r²SCAN+SOC run on WFe₂Al [P4/mmm, No. 123], (110) slab, 4.0 Å film finished: density of states within about 0.2 eV of the Fermi level = 0.667 states/eV per atom, largest spin moment on one atom = 2.578 μB, largest orbital moment on one atom, in size = 0.073 μB